Calculated properties

## Li3Pt3H2 (space group Cmmm)
DFT-PBEsol results
net magnetic moment: 0.00 μB/atom

## rhombohedral Cd₂P₂Se₆ (cadmium phosphorus triselenide) (space group R-3)
r2SCAN+rVV10 results
net magnetic moment: 0.00 μB/atom

## rhombohedral ordered Na₀.₅Li₂.₅Sn₂ (space group R3m)
DFT (r2SCAN) results
net magnetic moment: 0.00 μB/atom

## K3AuHgC16 (space group P-6m2)
DFT (r2SCAN) results
net magnetic moment: 0.00 μB/atom

## TiP2 (space group C2/m)
DFT (r2SCAN) results
net magnetic moment: 0.00 μB/atom

## monoclinic Ba₃Ag₂Te₄ (space group Cm)
r2SCAN+rVV10 results
net magnetic moment: 0.00 μB/atom

## orthorhombic ZnCrO₄ (zinc chromate) (space group Cmcm)
DFT (r2SCAN) results
net magnetic moment: 0.00 μB/atom

## TiRhP (space group Pnma)
DFT (r2SCAN) results
net magnetic moment: 0.00 μB/atom

## PbPdO2 (space group Imma)
rev-vdW-DF2 results
net magnetic moment: 0.00 μB/atom

## K2CN2 (space group Cmc21)
DFT (r2SCAN) results
net magnetic moment: 0.00 μB/atom

## tetragonal CaZn₂Si₂ (space group I4/mmm)
DFT (r2SCAN) results
net magnetic moment: 0.00 μB/atom

## Zr₂CBr₂ MXene
r2SCAN+rVV10 results
net magnetic moment: 0.00 μB/atom

## orthorhombic SrPtIr₂O₆ (space group Cmmm)
DFT (r2SCAN) results
net magnetic moment: 0.00 μB/atom

## hexagonal CaCeSi₄ (space group P6/mmm)
DFT (r2SCAN) results
net magnetic moment: 0.00 μB/atom

## cubic Cs₃CoF₆ (space group Fm-3m)
r2SCAN+U results
net magnetic moment: 0.00 μB/atom

## tetragonal Ti₃Cd₂ (space group I4/mmm)
DFT (r2SCAN) results
net magnetic moment: 0.00 μB/atom